According to r²SCAN+rVV10, titanium triselenide (TiSe₃) (P2₁/m) has a shear modulus of elasticity of 23 GPa and an elastic modulus (E) of 57 GPa.
According to DFT (r2SCAN), CaAg₁₀Al₂ (Fmmm) has a mass density of 8.15 g cm⁻³, a signed distance to the hull of all other phases (positive above) of 21 meV/atom, a cohesive energy E_c of 3.03 eV per atom and a D(E_F) of 0.28 per eV per atom.
According to r²SCAN+rVV10, TaGeAs (P4/nmm) has a mass density of 10.84 g cm⁻³, a signed distance to the hull of all other phases (positive above) of 16 meV/atom, a cohesive energy E_c of 5.58 eV per atom and a D(E_F) of 0.26 per eV per atom.
At the hybrid DFT (HSE06) level, Ga₇BN₈ (Cm) shows a computed E_gap with SO coupling of 3.43 eV.
At the DFT (r2SCAN) level, the (100) surface of YPdSn (Pnma) shows a WF of 2.71 eV.
According to r²SCAN+rVV10, the (100) Zr₅S₂ surface (C2/c) has an E_surf of 1.74 J m-2.
According to r²SCAN+rVV10, Ga₂MoO₆ (Pbcn) has a magnetic moment of 0.00 Bohr magnetons per atom.
According to r²SCAN+rVV10, LaSn2 (Cmcm) has a ΔH_f of -0.73 eV per atom.